Calculated properties

With HSE06+D3(BJ), we obtain for CSe₂V₂ (space group R-3m) a formation energy from the elements of -0.76 eV per atom.
With HSE, we obtain for AgBaGaZn₂ (space group Imm2) a formation energy from the elements of -0.25 eV per atom.
With GGA-PBEsol, we obtain for GeMo₄Si₇ (space group Pmm2) a formation energy from the elements of -0.55 eV per atom.
With r2SCAN-L, we obtain for Ag₄AlCa (space group F-43m) a formation energy from the elements of -0.09 eV per atom.
With r²SCAN, we obtain for Nb₂ScSi (space group P4/mmm) a formation energy from the elements of -0.29 eV per atom.
With GGA-PBEsol, we obtain for Cs2LiCdF6 (space group I4/mmm) a formation energy from the elements of -2.34 eV per atom.
Calculations on Al₂InS₃ (space group C2/m) with r2SCAN+rVV10 yield a formation energy from the elements of -0.92 eV per atom.
Calculations on AgPt₂Y (space group I4/mmm) with r2SCAN+SOC yield a formation energy from the elements of -0.78 eV per atom.